Simulation summary

rev-vdW-DF2 predicts that Al(CH3CH(CH2)CH3)2(iPr-amd) adsorbed on Al-terminated Ni2Al3(10-11) (iPr-amd: N,N'-diisopropylacetamidinate) (remark: some starts fell apart, so it may be short-lived) has a smallest bond length between C of the adsorbate and Al of the surface of 2.08 Å, a smallest bond length between N of the adsorbate and Al of the surface of 2.05 Å, a maximum Al–C bond distance in the adsorbate of 2.50 Å, a length of the longest C-C bond within the adsorbed species of 1.55 Å, a maximum Al–N bond distance in the adsorbate of 2.01 Å and a maximum C–N bond distance in the adsorbate of 1.58 Å.